Q: What does rVV10 give for HfZrPtTe5S (Cm, No. 8)?
A: The ΔEf is -0.66 eV/atom.

Task: estimate the LDA result for TiIrNiZn (I-4m2).
Answer: ΔEf -0.59 eV/atom

Task: estimate the GGA-PBEsol result for LuZnAsO (R-3m, No. 166).
Answer: ΔEf -1.77 eV/atom

Task: estimate the GGA-PBEsol result for PtRhCu2 (Cmmm, No. 65).
Answer: ΔEf 0.03 eV/atom

Q: What does HSE give for HfVF6 (Fm-3m, No. 225)?
A: The ΔEf is -3.72 eV/atom.

Q: What does HSE give for Cs2GaCl5 (I4mm, No. 107) (remark: doubtful: it includes the strain energy of another functional's geometry)?
A: The ΔEf is -1.74 eV/atom.

Q: What does r²SCAN give for Ti2MnIr2CuGa2 (P-4m2)?
A: The ΔEf is -0.61 eV/atom.

Task: estimate the RPA@PBEsol result for FeSi2 (iron disilicide) (P4/mmm, No. 123) (remark: doubtful: it includes the strain energy of another functional's geometry).
Answer: ΔEf -0.25 eV/atom
Experimentally, it has a formation enthalpy of -77.8 kJ/mol (tetragonal).

Q: What does HSE give for LaPt4Al3 (R-3m, No. 166)?
A: The ΔEf is -1.26 eV/atom.

Task: estimate the WC result for MgYAuGa (F-43m, No. 216).
Answer: ΔEf -0.68 eV/atom

Task: estimate the GGA-PBEsol result for Ir2B3 (P6_3/mmc, No. 194).
Answer: ΔEf -0.15 eV/atom

Task: estimate the GGA-PBEsol result for Li2CdSnTe3Se (Cm, No. 8).
Answer: ΔEf -0.57 eV/atom

Q: What does PET-OMat-S (machine-learned potential) give for NiS2 (nickel disulfide) (Pnnm, No. 58)?
A: The ΔEf is -0.26 eV/atom.
Experimentally, NiS2 (Pa-3) has a formation enthalpy of -131.4 kJ/mol, or -0.454 eV/atom (298 K).

Q: What does GGA-PBEsol give for MgAgP (P4/nmm, No. 129)?
A: The ΔEf is -0.31 eV/atom.

Task: estimate the HSE result for ZrNi4In (F-43m, No. 216) (remark: doubtful: it includes the strain energy of another functional's geometry).
Answer: ΔEf -0.33 eV/atom

Task: estimate the PET-MAD-S 1.6 (machine-learned potential) result for ordered In0.5Ga0.5YN2 (R3m, No. 160).
Answer: ΔEf -0.92 eV/atom

Q: What does rVV10 give for H4SnN2F2 (C2/m, No. 12)?
A: The ΔEf is -1.02 eV/atom.

Q: What does PET-OMAD-S (machine-learned potential) give for CaMg3Te4 (Pm-3m, No. 221)?
A: The ΔEf is -1.00 eV/atom.

Q: What does SCAN+rVV10 give for ordered InAs0.4P0.6 (R3m, No. 160)?
A: The ΔEf is -0.30 eV/atom.

Task: estimate the SCAN result for ordered Mg0.5Cd0.5Se (R3m, No. 160) (remark: doubtful: it includes the strain energy of another functional's geometry).
Answer: ΔEf -1.06 eV/atom

Task: estimate the HSE result for MgSc2Au (P4/mmm).
Answer: ΔEf -0.47 eV/atom

Q: What does r2SCAN+SOC give for cubic boron arsenide (remark: doubtful: it includes the strain energy of another functional's geometry)?
A: The ΔEf is -0.11 eV/atom.

Q: What does N12 give for Ga6BAs7 (R3m, No. 160)?
A: The ΔEf is -0.20 eV/atom.

Task: estimate the GGA-PBEsol result for AgNb3O8 (C2/c, No. 15).
Answer: ΔEf -2.37 eV/atom

Q: What does r2SCAN+rVV10 give for SrPb2SiCl2 (Immm, No. 71)?
A: The ΔEf is -1.04 eV/atom.

Task: estimate the HSE result for ordered Cd0.2Hg0.8Se0.2Te0.8 (R3m, No. 160).
Answer: ΔEf -0.35 eV/atom

Task: estimate the vdW-DF3-opt1 result for ZrTiC (C2/m, No. 12).
Answer: ΔEf -0.70 eV/atom

Q: What does PET-OMat-S (machine-learned potential) give for CaZrIr2Al (I-4m2, No. 119)?
A: The ΔEf is -0.75 eV/atom.

Q: What does MACE-MPA-0 (machine-learned potential) give for TiMn2Ga (Fm-3m, No. 225)?
A: The ΔEf is -0.28 eV/atom.

Q: What does vdW-DF3-opt2 give for B4NPAs2 (Pm, No. 6) (remark: doubtful: it includes the strain energy of another functional's geometry)?
A: The ΔEf is -0.08 eV/atom.

Q: What does PET-OMAD-S (machine-learned potential) give for ordered Hg0.75Zn0.25S0.5Se0.5 (Cmm2, No. 35)?
A: The ΔEf is -0.32 eV/atom.

Q: What does r2SCAN+D3(BJ)-ATM give for BaMgF4 (barium magnesium fluoride) (Cmc2_1, No. 36) (remark: doubtful: it includes the strain energy of another functional's geometry)?
A: The ΔEf is -4.05 eV/atom.